amorphous In-Ga oxide (In:Ga = 3:1), O atom (neighbours Ga at 1.92 Å (which has 4 O), In at 2.21 Å (5 O), In at 2.32 Å (5 O), In at 2.48 Å (6 O); 3.15 Å from the defect) at an O vacancy holding one H (charge +1; as H on metal; the missing O was bonded to 2 In and 2 Ga; nearest metals Ga at 1.9 Å, In at 2.3 Å, Ga at 2.4 Å, In at 2.5 Å and Ga at 3.4 Å) by LAK on r2SCAN geometries (remark: such values missed their lab check; a learned potential made the glass; the structure isn't a minimum in HSE06; includes a lasting rearrangement of the glass) → C_Q(¹⁷O) 2.66 MHz, EFG asymmetry parameter η 0.70
a-InZnO (In:Zn = 2:1), O atom (bonded to 3 In; 3.11 Å from the defect) at interstitial H (charge -1; as H on metal; nearest metals Zn at 1.6 Å, Zn at 2.2 Å, Zn at 2.7 Å, In at 2.8 Å and Zn at 3.0 Å) by HSE06 on r2SCAN geometries (remark: such values missed their lab check; a learned potential made the glass; usually not the lowest form at this charge; includes a lasting rearrangement of the glass) → C_Q(¹⁷O) 5.18 MHz
amorphous indium gallium zinc oxide with an atomic ratio of In:Ga:Zn = 1:1:2, O atom (bonded to 1 In, 1 Ga and 2 Zn at 1.87 to 2.31 Å), defect-free, quenched sample 8 by r2SCAN with semicore states (remark: such values missed their lab check; a learned potential made the glass) → C_Q(¹⁷O) 3.53 MHz
amorphous In-Zn oxide (In:Zn = 5:1), O atom (neighbours In at 2.09 Å (which has 5 O), In at 2.12 Å (5 O), In at 2.24 Å (6 O), In at 2.50 Å (5 O); 2.54 Å from the defect) at interstitial H (charge -1; as H on metal; nearest metals In at 1.8 Å, In at 2.2 Å, In at 2.8 Å, In at 3.0 Å and In at 3.3 Å) by r2SCAN meta-GGA (remark: such values missed their lab check; a learned potential made the glass; the structure isn't a minimum in HSE06; usually not the lowest form at this charge; the sign means little, as η is near 1) → C_Q(¹⁷O) -3.42 MHz, EFG asymmetry parameter η 0.95